Q: What does DFT-r2SCAN give for an orthorhombic Au3Sb2(010) slab (space group #55) (4.2 Å thick) (remark: doubtful)?
A: The WF is 4.72 eV.

Q: What does r2SCAN-L give for a (111)-oriented film of TiRh3 (thickness ≈ 13 Å)?
A: The calculated band gap is 0.00 eV.